Simulation summary

| Compound | Case | Functional | Height of N above the clean surface's top atoms [Å] | Distance from N to the nearest Si [Å] | Distance from N to the nearest Sc [Å] | Bader charge of N [e] |
|---|---|---|---|---|---|---|
| TS for inward diffusion of N at Sc-terminated ScSi(010) | axes c < a < b, 1.7 N atoms/nm², between its most stable site up to 2.15 Å deep and that 2.15 to 4.3 Å deep | rev-vdW-DF2 | -3.10 | 1.75 | 2.01 | -1.89 |